{"compound": "arsenic vacancy near the interface between Al₂O₃ and Ga-terminated GaAs(001)", "system": "7.6 Å into the GaAs from interface 1, the upper cation-terminated (001) face of GaAs against Al2O3, at a site bonded to 4 Ga", "method": "TASK", "remark": "one site in one model; a metastable level in HSE06; the same calculation in HSE06 missed its lab check", "transition level above valence band of GaAs (+1/0) [eV]": 0.60, "transition level above valence band of GaAs (0/-1) [eV]": 0.45}
{"compound": "Ga-on-As substitution close to the HfO₂/GaAs(110) heterointerface", "system": "1.1 Å into the GaAs from interface 1, the upper (110) face of GaAs against HfO2, at a site bonded to 3 Ga + 1 Hf", "method": "HISS", "remark": "one site in one model; not converged with the cell's size; the same calculation in HSE06 missed its lab check", "transition level above valence band of GaAs (0/-1) [eV]": 1.19, "transition level above valence band of GaAs (-1/-2) [eV]": 1.31}